Simulation summary

[TASK] W on Ga's site near the interface of amorphous HfO2 on amorphous InGa3Zn2O8, 0.9 Å into the amorphous InGa3Zn2O8 from interface 2, at a site bonded to 4 O (remark: one site in one model; shallow levels aren't counted; includes a wider rearrangement of the stack): stable charge state at the VBM of amorphous InGa3Zn2O8 = 3 e, q(E_F = E_CBM), a-InGa3Zn2O8 = 2 e